gaseous AlF3(PMe3)⁻, doublet, in loosely held pieces, anion of: trifluoro(trimethylphosphine)aluminium | ωB97X-D3(BJ) (remark: the ion is at best metastable) | zero-point energy 3.295 eV
gaseous AlH2, name: aluminium dihydride | ωB97X-D3(BJ) | zero-point energy 0.280 eV
gaseous WF2Cl2⁺, doublet, cation of: dichlorodifluorotungsten | ωB97X-D3(BJ) | zero-point energy 0.206 eV | lowest normal-mode frequency (harmonic) 88 cm⁻¹ | maximum harmonic vibrational wavenumber 786 cm⁻¹
gaseous TaOBr2, name: dibromooxotantalum | ωB97X-D3(BJ) | zero-point energy 0.119 eV
gaseous TiF4(NHMe2)⁺, doublet, in loosely held pieces, cation of: (dimethylamine)tetrafluorotitanium | ωB97X-D3(BJ) | zero-point energy 2.753 eV
gaseous Ru(tBu-dad)⁻, doublet, anion of: (1,4-di-tert-butyl-1,4-diazabutadiene)ruthenium | ωB97X-D3(BJ) | zero-point energy 7.764 eV
gaseous BiF2⁺, singlet, cation of: bismuth difluoride | ωB97X-D3(BJ) | zero-point energy 0.096 eV
gaseous GeClI2⁺, singlet, cation of: chlorodiiodogermyl radical | ωB97X-D3(BJ) | zero-point energy 0.088 eV
gaseous Fe(OH)2⁺, sextet, cation of: dihydroxoiron | ωB97X-D3(BJ) | zero-point energy 0.654 eV | lowest normal-mode frequency (harmonic) 108 cm⁻¹ | maximum harmonic vibrational wavenumber 3895 cm⁻¹
gaseous SiF2ClBr⁻, doublet, anion of: bromochlorodifluorosilane | ωB97X-D3(BJ) | zero-point energy 0.205 eV | lowest normal-mode frequency (harmonic) 108 cm⁻¹ | maximum harmonic vibrational wavenumber 845 cm⁻¹
gaseous TaCl2Br2⁺, singlet, cation of: dibromodichlorotantalum | ωB97X-D3(BJ) | zero-point energy 0.132 eV | lowest normal-mode frequency (harmonic) 83 cm⁻¹ | maximum harmonic vibrational wavenumber 478 cm⁻¹
gaseous Sr(C5Me5)2⁺, doublet, cation of: bis(pentamethylcyclopentadienyl)strontium | ωB97X-D3(BJ) | zero-point energy 12.047 eV
gaseous Si(SiMe3)F2⁺, singlet, cation of: difluoro(trimethylsilyl)silicon | ωB97X-D3(BJ) | zero-point energy 3.223 eV
gaseous VF5⁺, doublet, cation of: vanadium pentafluoride | ωB97X-D3(BJ) | zero-point energy 0.320 eV | lowest normal-mode frequency (harmonic) 39 cm⁻¹ | maximum harmonic vibrational wavenumber 950 cm⁻¹
gaseous OsO2⁺, doublet, cation of: osmium dioxide | ωB97X-D3(BJ) | zero-point energy 0.150 eV
gaseous TaO2Br⁻, doublet, anion of: bromodioxotantalum | ωB97X-D3(BJ) | zero-point energy 0.160 eV
gaseous HfCpBr3⁺, doublet, cation of: tribromo(cyclopentadienyl)hafnium | ωB97X-D3(BJ) | zero-point energy 2.348 eV
gaseous GeMe3(OMe), name: methoxytrimethylgermane | ωB97X-D3(BJ) | zero-point energy 4.145 eV
gaseous InBr3(thf)⁺, doublet, cation of: tribromo(tetrahydrofuran)indium | ωB97X-D3(BJ) | zero-point energy 3.325 eV
gaseous GaCl⁺, doublet, cation of: gallium monochloride | ωB97X-D3(BJ) | zero-point energy 0.027 eV | ω_harm 438 cm⁻¹
gaseous GaMe2(hfac)⁺, doublet, cation of: (hexafluoroacetylacetonato)dimethylgallium | ωB97X-D3(BJ) | zero-point energy 3.781 eV
gaseous SiCl4(PMe3)⁺, doublet, in loosely held pieces, cation of: tetrachloro(trimethylphosphine)silicon | ωB97X-D3(BJ) | zero-point energy 3.309 eV
gaseous WHCl3, name: trichlorohydridotungsten | ωB97X-D3(BJ) | zero-point energy 0.282 eV | lowest normal-mode frequency (harmonic) 88 cm⁻¹ | maximum harmonic vibrational wavenumber 2118 cm⁻¹
gaseous AlMe2(SiH3)⁺, doublet, cation of: dimethyl(silyl)aluminium | ωB97X-D3(BJ) | zero-point energy 2.577 eV
gaseous SiCl2(CO), name: carbonyldichlorosilicon | ωB97X-D3(BJ) | zero-point energy 0.253 eV | lowest normal-mode frequency (harmonic) 47 cm⁻¹ | maximum harmonic vibrational wavenumber 2271 cm⁻¹
gaseous IrCl(CO)2⁺, doublet, cation of: dicarbonylchloroiridium | ωB97X-D3(BJ) | zero-point energy 0.498 eV | lowest normal-mode frequency (harmonic) 70 cm⁻¹ | maximum harmonic vibrational wavenumber 2303 cm⁻¹
gaseous ReOCl2, name: dichlorooxorhenium | ωB97X-D3(BJ) | zero-point energy 0.152 eV
gaseous MeSO3H⁻, doublet, in loosely held pieces, anion of: methanesulfonic acid | ωB97X-D3(BJ) | zero-point energy 1.434 eV
gaseous IrOI⁻, doublet, anion of: iodooxoiridium | ωB97X-D3(BJ) (remark: a ground state's spin is unsure) | zero-point energy 0.078 eV
gaseous CuCp(N2), name: (cyclopentadienyl)(dinitrogen)copper | ωB97X-D3(BJ) | zero-point energy 2.496 eV
gaseous GeH2(AsH3)⁺, doublet, cation of: (arsine)dihydridogermanium | ωB97X-D3(BJ) | zero-point energy 1.092 eV | lowest normal-mode frequency (harmonic) 114 cm⁻¹ | maximum harmonic vibrational wavenumber 2406 cm⁻¹
gaseous GeCl(NH2)2⁺, singlet, cation of: diamidochlorogermanium | ωB97X-D3(BJ) | zero-point energy 1.473 eV | lowest normal-mode frequency (harmonic) 174 cm⁻¹ | maximum harmonic vibrational wavenumber 3703 cm⁻¹